Calculations on NiNbRbS₃ (P2₁/m) with r2SCAN yield an orbital-resolved DOS at EF for Ni 3d (eV⁻¹ per Ni atom) of 0.19, an orbital-resolved DOS at EF for Nb 4d (eV⁻¹ per Nb atom) of 0.15 and an orbital-resolved DOS at EF for S 3p (eV⁻¹ per S atom) of 0.037.

Calculations on PtIr₃Sr₂As₄ (P-4m2) with r2SCAN yield an orbital-resolved DOS at EF for Sr 4d (eV⁻¹ per Sr atom) of 0.28, an orbital-resolved DOS at EF for Ir 5d (eV⁻¹ per Ir atom) of 0.54, an orbital-resolved DOS at EF for Pt 5d (eV⁻¹ per Pt atom) of 0.53, an orbital-resolved DOS at EF for As 4s (eV⁻¹ per As atom) of 0.022 and an orbital-resolved DOS at EF for As 4p (eV⁻¹ per As atom) of 0.32.

With r2SCAN, we obtain for Zn₂IrSr (Cmcm) an orbital-resolved DOS at EF for Sr 4d (eV⁻¹ per Sr atom) of 0.59, an orbital-resolved DOS at EF for Ir 5d (eV⁻¹ per Ir atom) of 0.60 and an orbital-resolved DOS at EF for Zn 3d (eV⁻¹ per Zn atom) of 0.016.

With r2SCAN, we obtain for AlZn₈Cu₆ (R-3) an orbital-resolved DOS at EF for Cu 3d (eV⁻¹ per Cu atom) of 0.072, an orbital-resolved DOS at EF for Zn 3d (eV⁻¹ per Zn atom) of 0.008 and an orbital-resolved DOS at EF for Al 3p (eV⁻¹ per Al atom) of 0.54.

With r2SCAN, we obtain for AuSb2O6 (P21/c) an orbital-resolved DOS at EF for Au 5d (eV⁻¹ per Au atom) of 0.38, an orbital-resolved DOS at EF for Sb 5s (eV⁻¹ per Sb atom) of 0.015, an orbital-resolved DOS at EF for Sb 5p (eV⁻¹ per Sb atom) of 0.010 and an orbital-resolved DOS at EF for O 2p (eV⁻¹ per O atom) of 0.065.

Calculations on In₂ZnSr₃ (Cmmm) with r2SCAN yield an orbital-resolved DOS at EF for Sr 4d (eV⁻¹ per Sr atom) of 0.52, an orbital-resolved DOS at EF for Zn 3d (eV⁻¹ per Zn atom) of 0.004, an orbital-resolved DOS at EF for In 5s (eV⁻¹ per In atom) of 0.032 and an orbital-resolved DOS at EF for In 5p (eV⁻¹ per In atom) of 0.63.

Calculations on Pd₅BaSb₂ (Immm) with r2SCAN yield an orbital-resolved DOS at EF for Ba 5d (eV⁻¹ per Ba atom) of 0.36, an orbital-resolved DOS at EF for Pd 4d (eV⁻¹ per Pd atom) of 0.34, an orbital-resolved DOS at EF for Sb 5s (eV⁻¹ per Sb atom) of 0.040 and an orbital-resolved DOS at EF for Sb 5p (eV⁻¹ per Sb atom) of 0.59.

Calculations on In₂NiSc (I4/mmm) with r2SCAN yield an orbital-resolved DOS at EF for Sc 3d (eV⁻¹ per Sc atom) of 0.86, an orbital-resolved DOS at EF for Ni 3d (eV⁻¹ per Ni atom) of 0.78, an orbital-resolved DOS at EF for In 5s (eV⁻¹ per In atom) of 0.059 and an orbital-resolved DOS at EF for In 5p (eV⁻¹ per In atom) of 0.37.

Calculations on Zn₄Pt₅Co (P4/mmm) with r2SCAN yield an orbital-resolved DOS at EF for Co 3d (eV⁻¹ per Co atom) of 0.94, an orbital-resolved DOS at EF for Pt 5d (eV⁻¹ per Pt atom) of 0.20 and an orbital-resolved DOS at EF for Zn 3d (eV⁻¹ per Zn atom) of 0.008.

Calculations on Ta₂Ag₂O₇ (Fd-3m) with r2SCAN yield an orbital-resolved DOS at EF for Ag 4d (eV⁻¹ per Ag atom) of 0.45, an orbital-resolved DOS at EF for Ta 5d (eV⁻¹ per Ta atom) of 0.020 and an orbital-resolved DOS at EF for O 2p (eV⁻¹ per O atom) of 0.35.

With r2SCAN, we obtain for InRuEr₂ (P4/mmm) an orbital-resolved DOS at EF for Er 5d (eV⁻¹ per Er atom) of 0.31, an orbital-resolved DOS at EF for Ru 4d (eV⁻¹ per Ru atom) of 0.30, an orbital-resolved DOS at EF for In 5s (eV⁻¹ per In atom) of 0.020 and an orbital-resolved DOS at EF for In 5p (eV⁻¹ per In atom) of 0.36.

With r2SCAN+rVV10, we obtain for CuTlFr₂Br₆ (Fm-3m) an orbital-resolved DOS at EF for Tl 6s (eV⁻¹ per Tl atom) of 0.10, an orbital-resolved DOS at EF for Tl 6p (eV⁻¹ per Tl atom) of 0.039, an orbital-resolved DOS at EF for Cu 3d (eV⁻¹ per Cu atom) of 1.19 and an orbital-resolved DOS at EF for Br 4p (eV⁻¹ per Br atom) of 0.26.